Calculated properties

At the LDA (VWN) level, GeSiO4 (Cmmm) shows a calculated direct band gap of 2.628 eV.